Calculated properties

crystal  space group  case  method  remark  result
monoclinic hafnium dioxide  P2<sub>1</sub>/c  Hf-site Sc, charge 0, spin 1/2, about C1 symmetry, nucleus: O with 2 Hf at 2.02 to 2.03 Å and 1 Sc at 2.14 Å, 2.75 Å from the atom with the most spin  r2SCAN on HSE06 geometries  a lower, rearranged state exists; in a test radical the isotropic part was over 25% off the all-electron value  isotropic ¹⁷O hyperfine constant A<sub>iso</sub> -6.94 MHz; b(¹⁷O) in A∥ = a + 2b -8.44 MHz
low quartz (silicon dioxide)  -  Pt interstitial defect, charge -1, spin 1/2, about C1 symmetry, nucleus: O with 2 Si at 1.60 to 1.86 Å and 1 Pt at 2.35 Å, 2.35 Å from the atom with the most spin  DD-PBE0 on HSE06 geometries  this charge is never the stable one  isotropic ¹⁷O hyperfine constant A<sub>iso</sub> -114 MHz; b(¹⁷O) in A∥ = a + 2b -30.4 MHz; ¹⁷O quadrupole coupling constant 3.89 MHz; atomic spin population (Voronoi partitioning) 0.178 electrons
InGaZnO<sub>4</sub> (indium gallium zinc oxide)  P2/m  In-site W adjacent to an In-site vacancy, Ga and Zn ordered in rows, charge +2, spin 1, on the In site with 6 O at a mean 2.19 Å and the In site with 6 O at a mean 2.19 Å, about C2 symmetry, nucleus: O with 2 Ga at 1.87 to 2.20 Å and 2 Zn at 1.97 Å, 2.94 Å from the atom with the most spin, mean of 2 alike  HSE06  -  isotropic ¹⁷O hyperfine constant A<sub>iso</sub> -1.84 MHz; b(¹⁷O) in A∥ = a + 2b -2.31 MHz; atomic spin population (Voronoi partitioning) 0.023 electrons; atomic s spin population ρ<sub>s</sub> (PAW sphere) 0.001 electrons; integrated p spin density inside the atomic PAW sphere 0.022 electrons
sapphire (aluminium oxide)  -  O interstitial adjacent to an O interstitial, charge +1, spin 1/2, about C1 symmetry, nucleus: O with 1 O at 1.39 Å and 2 Al at 1.80 to 1.83 Å, part of the defect, 2.14 Å from the atom with the most spin  r2SCAN on HSE06 geometries  in a test radical the isotropic part was over 25% off the all-electron value  isotropic ¹⁷O hyperfine constant A<sub>iso</sub> -8.50 MHz; b(¹⁷O) in A∥ = a + 2b -12.6 MHz